DFT results

r2SCAN+rVV10 shifted to the HSE06 gap run on YAuSnTe3 (space group P21/m) finished: calculated onset above band gap = 0.40 eV, onset of direct absorption at 10 per μm = 1.90 eV, direct absorption at 589 nm = 29 per μm, efficiency of an ideal solar cell 0.5 μm thick by direct absorption = 20.5 %
r2SCAN+rVV10 run on K2NpSnSe4 (space group P2/m) finished: calculated least direct gap = 0.65 eV, calculated band gap with spin-orbit coupling = 0.41 eV
r2SCAN run on Pd5Sn (space group C2/m) finished: plasma frequency = 4.83 eV, rms Fermi velocity = 5.18 ×10⁵ m/s, resistivity times mean free path = 12.1 ×10⁻¹⁶ Ω m², lowest plasma frequency = 4.62 eV, highest plasma frequency = 5.15 eV, resistivity times mean free path along best axis = 10.7 ×10⁻¹⁶ Ω m²
r2SCAN run on LaIrPdGe2 (space group P4/nmm) (remark: metallic, and in good metals electrons carry most of the heat) finished: bulk over shear modulus = 3.92, longitudinal sound speed = 4.28 km/s, transverse sound speed = 1.87 km/s, mean sound speed = 2.11 km/s, Debye temperature = 234 K, minimum lattice thermal conductivity = 0.62 W/(m K)
r2SCAN run on Zr4Ta2In3N3 (space group C2/c) finished: states at Fermi level with spin-orbit coupling = 0.38 per eV per atom
r2SCAN run on rubidium aluminium tungstate (space group P-3m1) finished: quadrupole coupling size (Al) = 0.171 MHz, highest NQR line (Al) = 0.051 MHz, field gradient Vzz (W) = 6.32 ×10²¹ V/m², field gradient's asymmetry (W) = 0.00
r2SCAN+U run on CaMg30CoO32 (space group P4/mmm) finished: other spins edge below the valence band top = 0.02 eV, other spins edge above the conduction band bottom = 1.15 eV
r2SCAN run on Mo5Pt3 (space group Cmmm) finished: mean interband ε2 from 800 to 2500 nm = 72
r2SCAN run on Cu2AgAu2Al2 (space group C2/m) finished: interband ε2 (0.5 eV) = 75, interband ε2 (0.75 eV) = 52, interband ε2 (1 eV) = 41, interband ε2 (1.25 eV) = 40, interband ε2 (1.5 eV) = 27, interband ε2 (2 eV) = 14
r2SCAN+rVV10 run on Rb3Y3SnS8 (space group R-3m) finished: volume = 28.1 Å³ per atom
r2SCAN run on La3Ga4Si4 (space group C2/m) finished: plasma frequency = 4.24 eV, rms Fermi velocity = 6.46 ×10⁵ m/s, resistivity times mean free path = 20.0 ×10⁻¹⁶ Ω m², lowest plasma frequency = 2.52 eV, highest plasma frequency = 4.88 eV, resistivity times mean free path along best axis = 15.4 ×10⁻¹⁶ Ω m²
r2SCAN run on Tb3Si2O6Cl5 (space group C2/m) finished: elastic constant (C46) = 1.1 GPa
r2SCAN run on SrBiO3 (space group R-3c) finished: mean Bader basin volume (Sr) = 17.7 Å³, mean Bader basin volume (Bi) = 14.6 Å³, mean Bader basin volume (O) = 15.3 Å³
r2SCAN run on NiCu2Zn (space group I-4m2) finished: reflectance (450 nm) = 60 %, reflectance (550 nm) = 65 %, reflectance (633 nm) = 65 %, reflectance (650 nm) = 64 %
r2SCAN run on LiSr2Fe2N3 (space group C2/c) finished: field gradient Vzz (Li) = -0.50 ×10²¹ V/m², field gradient's asymmetry (Li) = 0.02, quadrupole coupling size (Li) = 0.480 MHz, highest NQR line (Li) = 0.240 MHz, field gradient Vzz (Sr) = -5.42 ×10²¹ V/m², field gradient's asymmetry (Sr) = 0.64
r2SCAN run on Mg3Si6P8 (space group P4332) finished: elastic constant (C11) = 90.8 GPa, elastic constant (C12) = 39.2 GPa, elastic constant (C44) = 41.3 GPa
r2SCAN run on Sc4GeAs2Se (space group P2/m) finished: field gradient Vzz (Ge) = 2.01 ×10²¹ V/m², field gradient's asymmetry (Ge) = 0.75, quadrupole coupling size (Ge) = 9.52 MHz, highest NQR line (Ge) = 1.51 MHz, field gradient Vzz (Se) = -1.94 ×10²¹ V/m², field gradient's asymmetry (Se) = 0.04
r2SCAN shifted to the HSE06 gap run on Sr2PO3N (space group Pnma) finished: onset of direct absorption at 1 per μm = 5.78 eV, calculated onset above band gap = 0.53 eV, onset of direct absorption at 10 per μm = 6.41 eV, direct absorption at 589 nm = 0.00 per μm, efficiency of an ideal solar cell 0.5 μm thick by direct absorption = 0.0 %
r2SCAN+rVV10 run on LiAg5Br2Cl4 (space group Amm2) finished: distance to the next valence band = 0.06 eV
r2SCAN+U run on Li2Cr(PO4)2 (space group Cc) finished: formation energy = -2.42 eV per atom
r2SCAN+rVV10 run on TlIrH2Cl8 (space group P-1), 193Ir nuclear gamma resonance (NGR) spectrum finished: isomer shift against Ir metal (Ir) = -1.67 mm/s
r2SCAN+U run on KCo3Fe(PO4)3 (space group Pnnm) finished: field gradient Vzz (K) = 2.48 ×10²¹ V/m², field gradient's asymmetry (K) = 0.60, quadrupole coupling size (K) = 3.61 MHz, highest NQR line (K) = 1.91 MHz, field gradient Vzz (Fe) = 16.7 ×10²¹ V/m², field gradient's asymmetry (Fe) = 0.88
r2SCAN run on HfNi5 (space group P6/mmm) finished: mean Bader basin volume (Hf) = 13.5 Å³, mean Bader basin volume (Ni) = 12.1 Å³
r2SCAN run on AgZnAl (space group P3m1) finished: bulk modulus = 99 GPa